formula & symmetry & system & theory & remark & result \\
\hline
(310) Cr2 Mg1 Se4 surface & Fd-3m & - & r²SCAN & may be polar & γ_surf 0.7 J m⁻² \\
molybdenum(III) oxide (Mo2O3) & R-3c & - & r2SCAN+U & - & formation energy per atom -1.9 eV atom⁻¹ \\
CsCrV2O7 & P2/c & - & r2SCAN+U & - & bulk modulus 69 GPa \\
F6 Ni1 Ti1 & R-3 & - & Boltzmann equation in r2SCAN & - & proportion of κ_L due to wave-like phonon tunnelling at room temperature (Boltzmann equation, r2SCAN) 6.19 %; mean relative phonon linewidth at room temperature (r2SCAN) 2.6 % \\
Hf3 N1 Pt1 & Pnma & - & r²SCAN & - & ρ 14.79 g/cm^3; E_hull (compound itself excluded from the hull) 45 meV/atom; E_coh per atom 7.23 eV atom⁻¹; DOS at the Fermi level 0.35 per eV per atom \\
Ga1 Nb3 O9 & Pmc21 & - & r²SCAN & - & ρ 5.21 g/cm^3; E_hull (compound itself excluded from the hull) 90 meV/atom; E_coh per atom 6.32 eV atom⁻¹ \\
Ge2 Ir3 & Cmcm & - & r²SCAN & - & bulk modulus 249 GPa \\
C1 Y3 & C2/m & spin-orbit: if heavy & r²SCAN & - & ρ_el-ph (T = 300 K, lowest-resistivity direction) 120.93 micro-ohm cm; electrical resistivity anisotropy ratio (max/min) 2.01; Ziman resistivity ρ_e-ph at T = 77 K (r²SCAN plus SOC correction, if any) 20.32 micro-ohm cm; relative increase in electron-phonon resistivity with temperature at room temperature in r²SCAN (spin-orbit correction included, if any) 0.388 % per K; τ_Drude (300 K, r2SCAN, SOC-corrected where applicable) 6.2 fs; r²SCAN intraband plasma frequency with spin-orbit coupling correction, if any 2.26 eV \\